Calculated properties

amorphous InGaZnO4 of low density (5.53 g/cm³), In atom (neighbours O at 2.07, 2.07, 2.15, 2.16 and 2.29 Å; nearest metal Ga at 2.91 Å; 2.43 Å from the defect) at an O vacancy (charge +1; the missing O was bonded to 3 In; nearest metals In at 2.1 Å, In at 2.3 Å, In at 2.4 Å, Ga at 3.6 Å and Zn at 3.7 Å) by r2SCAN (remark: a learned potential made the glass; this form is never the stable one in HSE06) -> integrated s spin density within the atom's PAW sphere 0.004 electrons, p-projected spin density integrated over the atomic PAW sphere 0.002 electrons, atomic d spin population ρd within the PAW radius 0.002 electrons